DFT results

Compound & Case & Functional & Remark & Bond length d(O-Si) [angstrom] & d(O–Al_ads) [angstrom] \\
\hline
hydroxylated α-cristobalite SiO$_{2}$(101) (single silanols, 4.9 OH/nm²) & surface O atom (bonded to Si, and to Al of the adsorbate; 0.3 Å below the adsorbate-free surface's top heavy atom) beside the adsorbed product of the step O-AlMe2* + H → O-AlMe(CH2)* + H2 (earlier: AlMe3 monomer binds at O-H and loses Me as CH4), 0.61 nm⁻² coverage & r²SCAN+rVV10 & the product may have lower forms & 1.59 & 1.74 \\